single-layer MoS$_{2}$ stacked on polar single-layer Ga$_{2}$S$_{3}$ with the α-In$_{2}$Se$_{3}$ structure, 2×2 on √3×√3 cells, rotated by 30°, the polar layer strained to fit, as the polar layer's dipole switches from away from MoS2 to toward it by rev-vdW-DF2 (remark: not checked against measurements) → energy change per unit area 0.74 meV Å⁻², change in the electric potential rise from the lower to the upper vacuum region 2.677 V, Δ[⟨φ⟩(MoS$_{2}$ atoms) − ⟨φ⟩(polar-layer atoms)] 1.300 V
monolayer MoS2 on a polar monolayer of CuInP2S6, 2×2 on 1×1 cells, the polar layer strained to fit, as the polar layer's dipole switches from away from MoS2 to toward it by HSE06-D3(BJ) on r2SCAN+rVV10 geometries (remark: not checked against measurements; probably too large, from the D3 term) → energy change per unit area -3.83 meV Å⁻²
monolayer PtS2 on a polar monolayer of CuInP2S6, √3×√3 on 1×1 cells, rotated by 30°, the polar layer strained to fit, as the polar layer's dipole switches from away from PtS2 to toward it by optB86b-vdW (remark: not checked against measurements) → energy change per unit area -2.17 meV Å⁻², change in the electric potential rise from the lower to the upper vacuum region 1.112 V, change in ΔE$_{C}$ (E$_{C}$ of PtS$_{2}$ minus E$_{C}$ of the polar layer) -0.888 eV, Δ[⟨φ⟩(PtS$_{2}$ atoms) − ⟨φ⟩(polar-layer atoms)] 0.721 V
monolayer PtS2 on a polar monolayer of α-In2Se3-type Ga2S3, 1×1 on 1×1 cells, the polar layer strained to fit, as the polar layer's dipole switches from away from PtS2 to toward it by optB86b-vdW (remark: not checked against measurements) → energy change per unit area 0.93 meV Å⁻², change in the electric potential rise from the lower to the upper vacuum region 2.836 V, change in valence band offset (PtS$_{2}$ VBM minus polar-layer VBM) -1.365 eV, change in ΔE$_{C}$ (E$_{C}$ of PtS$_{2}$ minus E$_{C}$ of the polar layer) -1.365 eV, Δ[⟨φ⟩(PtS$_{2}$ atoms) − ⟨φ⟩(polar-layer atoms)] 1.373 V
monolayer H-MoTe2 on a polar monolayer of CuInP2S6, √3×√3 on 1×1 cells, rotated by 30°, the polar layer strained to fit, as the polar layer's dipole switches from away from H-MoTe2 to toward it by r2SCAN+rVV10 (remark: not checked against measurements) → energy change per unit area -2.02 meV Å⁻², change in the electric potential rise from the lower to the upper vacuum region 1.071 V, change in the conduction band offset (H-MoTe2's edge minus the polar layer's) -0.639 eV, change in the mean electrostatic potential at H-MoTe2's atoms relative to the polar layer's 0.589 V
single-layer SnSe$_{2}$ stacked on polar single-layer In$_{2}$S$_{3}$ with the α-In$_{2}$Se$_{3}$ structure, (1×1)/(1×1) heterostructure, polar layer lattice-matched by strain, upon switching its polarization from away from to toward SnSe$_{2}$ by HSE06-D3(BJ) on r2SCAN+rVV10 geometries (remark: not checked against measurements) → energy change per unit area 0.89 meV Å⁻², change in the electric potential rise from the lower to the upper vacuum region 3.389 V
single-layer HfSe$_{2}$ stacked on polar single-layer Ga$_{2}$Se$_{3}$ with the α-In$_{2}$Se$_{3}$ structure, (1×1)/(1×1) heterostructure, polar layer lattice-matched by strain, upon switching its polarization from away from to toward HfSe$_{2}$ by optB86b-vdW (remark: not checked against measurements; rough, as the gap is nearly or fully closed) → energy change per unit area 0.51 meV Å⁻², change in valence band offset (HfSe$_{2}$ VBM minus polar-layer VBM) -0.808 eV, change in ΔE$_{C}$ (E$_{C}$ of HfSe$_{2}$ minus E$_{C}$ of the polar layer) -0.705 eV, Δ[⟨φ⟩(HfSe$_{2}$ atoms) − ⟨φ⟩(polar-layer atoms)] 0.813 V
single-layer PtSe$_{2}$ stacked on polar single-layer Ga$_{2}$S$_{3}$ with the α-In$_{2}$Se$_{3}$ structure, (1×1)/(1×1) heterostructure, polar layer lattice-matched by strain, upon switching its polarization from away from to toward PtSe$_{2}$ by r2SCAN+rVV10 (remark: not checked against measurements) → energy change per unit area 1.21 meV Å⁻², change in the electric potential rise from the lower to the upper vacuum region 2.875 V, change in valence band offset (PtSe$_{2}$ VBM minus polar-layer VBM) -1.393 eV, change in ΔE$_{C}$ (E$_{C}$ of PtSe$_{2}$ minus E$_{C}$ of the polar layer) -1.430 eV, Δ[⟨φ⟩(PtSe$_{2}$ atoms) − ⟨φ⟩(polar-layer atoms)] 1.373 V
heterostructure of monolayer PtSe$_{2}$ on polar monolayer CuInP$_{2}$Se$_{6}$, √3×√3 on 1×1 cells, rotated by 30°, the polar layer strained to fit, as the polar layer's dipole switches from away from PtSe2 to toward it by rev-vdW-DF2 (remark: not checked against measurements) → energy change per unit area -0.56 meV Å⁻², change in the electric potential rise from the lower to the upper vacuum region 0.548 V, change in valence band offset (PtSe$_{2}$ VBM minus polar-layer VBM) -0.289 eV, Δ[⟨φ⟩(PtSe$_{2}$ atoms) − ⟨φ⟩(polar-layer atoms)] 0.234 V
heterostructure of monolayer WS$_{2}$ on polar monolayer CuInP$_{2}$S$_{6}$, (2×2)/(1×1) heterostructure, polar layer lattice-matched by strain, upon switching its polarization from away from to toward WS$_{2}$ by rev-vdW-DF2 (remark: not checked against measurements) → energy change per unit area -1.46 meV Å⁻², change in the electric potential rise from the lower to the upper vacuum region 0.824 V, change in valence band offset (WS$_{2}$ VBM minus polar-layer VBM) -0.373 eV, change in ΔE$_{C}$ (E$_{C}$ of WS$_{2}$ minus E$_{C}$ of the polar layer) -0.450 eV, Δ[⟨φ⟩(WS$_{2}$ atoms) − ⟨φ⟩(polar-layer atoms)] 0.397 V
single-layer InSe stacked on polar single-layer Al$_{2}$Te$_{3}$ with the α-In$_{2}$Se$_{3}$ structure, (1×1)/(1×1) heterostructure, polar layer lattice-matched by strain, upon switching its polarization from away from to toward InSe by HSE06-D3(BJ) on r2SCAN+rVV10 geometries (remark: not checked against measurements) → energy change per unit area 1.06 meV Å⁻², change in the electric potential rise from the lower to the upper vacuum region 2.921 V
single-layer WSe$_{2}$ stacked on polar single-layer Ga$_{2}$Se$_{3}$ with the α-In$_{2}$Se$_{3}$ structure, 2×2 on √3×√3 cells, rotated by 30°, the polar layer strained to fit, as the polar layer's dipole switches from away from WSe2 to toward it by rev-vdW-DF2 (remark: not checked against measurements) → energy change per unit area 1.20 meV Å⁻², change in valence band offset (WSe$_{2}$ VBM minus polar-layer VBM) -0.966 eV, Δ[⟨φ⟩(WSe$_{2}$ atoms) − ⟨φ⟩(polar-layer atoms)] 0.948 V
monolayer SnSe2 on a polar monolayer of α-In2Se3-type Ga2Se3, 1×1 on 1×1 cells, the polar layer strained to fit, as the polar layer's dipole switches from away from SnSe2 to toward it by optB86b-vdW (remark: not checked against measurements; rough, as the gap is nearly or fully closed) → energy change per unit area 1.06 meV Å⁻², change in valence band offset (SnSe$_{2}$ VBM minus polar-layer VBM) -0.880 eV, change in ΔE$_{C}$ (E$_{C}$ of SnSe$_{2}$ minus E$_{C}$ of the polar layer) -1.130 eV, Δ[⟨φ⟩(SnSe$_{2}$ atoms) − ⟨φ⟩(polar-layer atoms)] 0.819 V
InSe monolayer on a polar α-In$_{2}$Se$_{3}$ monolayer, (1×1)/(1×1) heterostructure, polar layer lattice-matched by strain, upon switching its polarization from away from to toward InSe by optB86b-vdW (remark: not checked against measurements) → energy change per unit area 0.96 meV Å⁻², change in the electric potential rise from the lower to the upper vacuum region 2.211 V, Δ[⟨φ⟩(InSe atoms) − ⟨φ⟩(polar-layer atoms)] 1.053 V